Calculated properties

WNbSi4 (space group P4/nmm) | r²SCAN | phonon-limited in-plane resistivity ρab at 300 K 13.05 μΩ-cm | c-axis electron-phonon resistivity at 300 K 64.47 μΩ-cm | λep 0.214 | electron mean free path λ (300 K) 13.81 nm
GeSi5 (space group #44) | LAK | theoretical energy band gap 1.13 eV
ordered Ba0.5Sr0.5F (space group #166), -1.5% biaxial strain in the (0001) plane | optB86b-vdW | V/N 27.5 Å³/atom
Pd2Ni2GeSi (space group P4mm) | GGA-PBEsol | theoretical energy band gap 0.00 eV
Nb6RuSn (space group #200) | OFR2 | E_f -0.19 eV/atom
Ti6GaN (space group #148) | HSE | theoretical energy band gap 0.00 eV
CuTl3P2Te2 (space group P-4m2) | PET-OMat-S+D3(BJ) (machine-learned potential) | C44 27.07 GPa | Hill-averaged Poisson ratio 0.330 | polycrystalline longitudinal sound velocity 3.197 km s⁻¹ | isotropic aggregate VS 1.609 km s⁻¹ | ΘD (elastic) 174.5 K
AuAgCl6 (space group #149), +2.25% shear strain between [0001] and [1-100] | r²SCAN | theoretical energy band gap 0.23 eV